Formula & Space group & Case & Method & Remark & Result & measured \\
\hline
Pt$_4$S$_3$Se$_3$Te$_2$ & Pm & - & DFT-LDA & doubtful & DOS near E$_F$ (about ±0.4 eV) 0.266 states/eV per atom & - \\
vanadium cobalt germanide V$_4$Co$_7$Ge$_6$ & Im-3m & - & GGA-PBE & - & DOS near E$_F$ (about ±0.4 eV) 1.012 states/eV per atom; DOS spin polarization near E$_F$ 38.97 %; maximum local spin moment 0.819 μ_B & - \\
intermetallic SrInPb & Pnma & - & PBE+D3(BJ) & - & DOS near E$_F$ (about ±0.4 eV) 0.405 states/eV per atom & - \\
lutetium barium copper oxide LuBa$_2$Cu$_3$O$_6$ & P4/mmm & (110)-plane biaxial strain: +1% & GGA-PBEsol & - & DOS near E$_F$ (about ±0.4 eV) 0.396 states/eV per atom; strain-induced change in total energy 1.687 meV atom⁻¹; mean in-plane stress (negative in compression) 1.773 GPa & - \\
manganese indium carbide Mn$_3$InC & Pm-3m & ↑↓↑↓ spin stacking of (111) planes & r²SCAN & - & DOS near E$_F$ (about ±0.4 eV) 0.810 states/eV per atom; maximum local spin moment 2.356 μ_B & - \\
tantalum iridium tungsten oxide TaIr$_2$WO$_8$ & Cmm2 & lattice parameters set to TaNb$_2$WO$_8$ values & GGA-PBE & doubtful & DOS near E$_F$ (about ±0.4 eV) 0.338 states/eV per atom & - \\
intermetallic CoGa$_3$ & P4$_2$/mnm & +2% [100] uniaxial strain, lateral dimensions fixed & GGA-PBE & - & DOS near E$_F$ (about ±0.4 eV) 0.408 states/eV per atom; strain-induced change in total energy 3.721 meV atom⁻¹; uniaxial stress (tension positive) 3.698 GPa & - \\
zirconium molybdenum tungsten silicide Zr$_2$MoWSi$_8$ & C222 & - & WC & - & DOS near E$_F$ (about ±0.4 eV) 0.313 states/eV per atom & - \\
TiNbGeSi$_3$ & C222 & lattice parameters set to TiZrGeSi$_3$ values & r2SCAN+rVV10 & - & DOS near E$_F$ (about ±0.4 eV) 0.295 states/eV per atom & - \\
ruthenium cobalt silicide RuCo$_4$Si$_{10}$ & Immm & - & r²SCAN & - & DOS near E$_F$ (about ±0.4 eV) 0.388 states/eV per atom & - \\
tantalum niobium molybdenum sulfide TaNbMo$_2$S$_8$ & Imm2 & (010)-plane biaxial strain: +2% & r²SCAN & doubtful & DOS near E$_F$ (about ±0.4 eV) 0.335 states/eV per atom & - \\
PbSi$_3$C$_2$Ge$_2$ & Pm & +2% [001] uniaxial strain & GGA-PBEsol & - & DOS near E$_F$ (about ±0.4 eV) 0.205 states/eV per atom & - \\
tantalum tungsten molybdenum sulfide TaWMo$_2$S$_8$ & Imm2 & (010)-plane biaxial strain: +2.4% & r2SCAN+D3(BJ) & - & DOS near E$_F$ (about ±0.4 eV) 0.192 states/eV per atom; strain-induced change in total energy 18.22 meV atom⁻¹; mean in-plane stress (negative in compression) 6.403 GPa & - \\
nickel & - & ferromagnetic & GGA-PBEsol & - & DOS near E$_F$ (about ±0.4 eV) 1.498 states/eV per atom; DOS spin polarization near E$_F$ -67.87 %; maximum local spin moment 0.659 μ_B & Ni (fcc, Fm-3m): ordered moment 0.6 μB (for Ni, 0 K, neutron diffraction) \\
titanium molybdenum tin sulfide TiMo$_2$SnS$_8$ & C2/m & +1.5% [100] uniaxial strain & GGA-PBE & - & DOS near E$_F$ (about ±0.4 eV) 0.474 states/eV per atom & - \\
Nb2NiCo3 & P63/mmc & - & r²SCAN & - & DOS near E$_F$ (about ±0.4 eV) 1.424 states/eV per atom & - \\
tin platinum selenide SnPt$_3$Se$_8$ & C2/m & (100)-plane biaxial strain: +2% & GFN1-xTB (tight binding) & - & DOS near E$_F$ (about ±0.4 eV) 0.350 states/eV per atom & - \\
Ba10InAl10Sb & Pmm2 & - & r2SCAN+SOC & - & DOS near E$_F$ (about ±0.4 eV) 0.452 states/eV per atom & - \\
palladium disulfide & Pbca & (001)-plane biaxial strain: +2% & PBE+D3(BJ) & - & DOS near E$_F$ (about ±0.4 eV) 0.319 states/eV per atom; mean in-plane stress (negative in compression) 1.990 GPa & - \\
tantalum platinum sulfide TaPt$_4$S$_{10}$ & C2/m & (100)-plane biaxial strain: -1% & vdW-DF-cx & doubtful & DOS near E$_F$ (about ±0.4 eV) 0.264 states/eV per atom & - \\
Y3Pd4 & R-3 & - & DFT-LDA & - & DOS near E$_F$ (about ±0.4 eV) 0.512 states/eV per atom & - \\
B2 PdMn & Pm-3m & +1.5% biaxial strain in the (110) plane & DFT-LDA & - & DOS near E$_F$ (about ±0.4 eV) 0.621 states/eV per atom; maximum local spin moment 3.788 μ_B; strain-induced change in total energy 4.084 meV atom⁻¹; mean in-plane stress (negative in compression) 3.322 GPa & unstrained PdMn (CuAuI type, P4/mmm): ordered moment 4.4 μB (for Mn, 298 K, neutron diffraction) \\
ordered Zr$_{0.5}$Ti$_{0.5}$N & C2/m & - & MS2 & - & DOS near E$_F$ (about ±0.4 eV) 0.381 states/eV per atom & - \\
niobium molybdenum vanadium oxide Nb$_2$MoVO$_8$ & Pm & +1% [100] uniaxial strain & BLYP & - & DOS near E$_F$ (about ±0.4 eV) 0.518 states/eV per atom; DOS spin polarization near E$_F$ 18.89 %; maximum local spin moment 1.133 μ_B & - \\